At the PBE level, ordered Hf0.5Zr0.5GeO4 (C2) (remark: doubtful: it relaxed to a cell whose proportions differ from the given one's by over 8%) shows a calculated maximum gap around the Fermi energy of 3.907 eV and a calculated gap between the highest occupied and lowest unoccupied levels of 3.907 eV.

At the BLYP level, a nanosheet of ordered Hf0.5Zr0.5SnN2Cl2 shows an electron affinity (EA) of 5.66 eV.

At the PBE level, the (100) surface of Sr2HfSnO6 (I4/m) (8.7 Å slab) shows a surface formation energy of 1.11 J/m2.

At the SevenNet-l3i5 (machine-learned potential) level, the (0001) surface of PbTi3 (P63/mmc) (7.0 Å slab) shows a surface formation energy of 0.95 J/m2.

According to LDA, NbWS3Se (P3m1) has an electronic density of states near the Fermi level (within about 0.4 eV) of 0.381 states/eV per atom.

At the optB88-vdW level, a neutral nitrogen vacancy (next to 3 Hf and 3 Ti) in HfZrTiN3 (P3m1) (simulation box of 24 atoms) shows an electronic density of states near the Fermi level (within about 0.4 eV) of 0.387 states/eV per atom.

According to PBE, GaInO3 (Cm) has a mass density of 6.092 g/cm3, a mean nearest-neighbour distance of 1.963 Å, a cell length a of 12.89 Å, a unit-cell parameter b of 3.272 Å, a unit-cell parameter c of 6.133 Å and a lattice parameter β (conventional cell) of 101.3 °.

According to LDA, tantalum disulfide (R-3m) has an electronic density of states near the Fermi level (within about 0.2 eV) of 0.481 states/eV per atom and an average band velocity magnitude at EF of 5.392 10⁵ m/s.

According to PBEsol, ordered Mg0.6Cd0.2Hg0.2S0.2Se0.8 (Pm) has a formation energy from the elements of -0.90 eV per atom.

At the PBEsol level, a (010)-oriented film of ordered Cs0.5Rb0.5AuSe (roughly 11 angstroms thick, using the ordered phase's crystallographic axes) shows an E_vac − E_VBM of 4.02 eV.

According to r2SCAN, the (11-20) surface of Ti2CSn MAX phase (7.9 Å slab) has an electronic density of states near the Fermi level (within about 0.2 eV) of 0.543 states/eV per atom.

At the PET-MAD-S 1.6 (machine-learned potential) level, SrAl4 (I4/mmm) shows a formation energy from the elements of -0.26 eV per atom.

At the r2SCAN level, the (11-20) surface of AuCrS2 (R-3m) (7.1 Å slab) shows a largest on-site spin moment of 3.110 Bohr magnetons.

According to optB88-vdW, the (100) surface of ordered InSb0.5As0.5 (P-4m2) (6.8 Å slab) has an E_vac − E_VBM of 4.71 eV.

At the PBEsol level, the (010) surface of ZrTiGe2 (Amm2) (3.9 Å film) (remark: doubtful: it includes the strain energy of another functional's geometry) shows a surface formation energy of 1.86 J/m2.

According to PBEsol, ordered Sn0.75Si0.125Ge0.125O2 (Immm) has a formation energy from the elements of -1.82 eV per atom.

At the PBE level, ZrSnO4 (I41/amd) shows a formation energy from the elements of -2.31 eV per atom.

At the PET-OMat-S (machine-learned potential) level, ordered PdGe0.5Si0.5 (Pmn21) shows a volume of 15.8 A^3/atom.

At the CHGNet 0.3.0 (machine-learned potential) level, the (110) surface of fct CoPt (9.4 Å slab) shows a surface formation energy of 1.29 J/m2.

At the PBEsol level, the (001) surface of Pt2Ni3 (C2/m) (12.4 Å slab) shows a net magnetization of 0.56 μB/atom.

When SiO2 (amorphous) is measured, the ionisation energy is 9.4 eV. According to HSE06, the (001) surface of α-cristobalite silica (P41212) (7.1 Å slab) has an E_vac − E_VBM of 9.37 eV.

According to PBE+D3(BJ), a nanosheet of PTaC2 (P3m1) (1L nanosheet) has an energy of cleavage of 0.47 J/m2.

At the PBEsol level, Al3InP2As2 (Fmm2) shows a volume of 22.8 A^3/atom.

At the MACE-MPA-0 (machine-learned potential) level, W2Mo (Fmmm) shows a formation energy from the elements of 0.00 eV per atom.

At the HSE06 level, TiSi2O6 (C222) shows a calculated E_gap of 5.96 eV.

In the lab, Cu2O (Pn-3m) shows a band gap of 2.0 eV (cuprite). According to AM05, cuprous oxide (Pn-3m) has a calculated minimum direct band gap of 0.462 eV.

According to PET-MAD-S 1.6 (machine-learned potential), lead incorporated on the indium sublattice (next to 6 Te) in tetraindium tritelluride (R-3m) (substitution level 1/16) has a substitutional energy of -0.16 eV.

At the PBE+D3(BJ) level, the (100) surface of AuSn2Sb2 (Aea2) (13.1 Å slab) shows an electron work function of 4.18 eV.

According to PET-OMat-S+D3(BJ) (machine-learned potential), ordered CdS0.5Se0.25Te0.25 (Cm) (remark: without LO-TO splitting) has a highest optical phonon frequency at Γ of 267 cm^-1.

According to PBE, the (11-20) surface of NiCu (P-6m2) (4.9 Å slab) has a surface formation energy of 1.97 J/m2.

According to BLYP, Li6VCl8 (Fm-3m) has a calculated maximum gap around the Fermi energy of 2.950 eV and a calculated gap between the highest occupied and lowest unoccupied levels of 1.733 eV.

At the r2SCAN level, ThPd2Si2 (I4/mmm) shows an electronic density of states near the Fermi level (within about 0.2 eV) of 0.421 states/eV per atom.